Mo2C (Pbcn), dissolved Na, rich limits set by the pure elements or spontaneous vacancies, ignoring other compounds / PBEsol on r²SCAN geometries (remark: the same calculation in r2SCAN missed its lab check) / equilibrium activation energy of diffusion by Mo vacancies, from its most stable site (Mo-rich): 5.69 eV / equilibrium activation energy of diffusion by Mo vacancies, from its most stable site (C-rich): 5.39 eV